We ran rev-vdW-DF2 on IrF2 adsorbed on Ir(100) (remark: some starts fell apart, so it may be short-lived) and found that its net Bader charge on the adsorbate is -0.31 e, its work function change on adsorption (one adsorbate per 1.19 nm²) is 0.85 eV and its highest harmonic wavenumber of the adsorbate is 578 cm-1.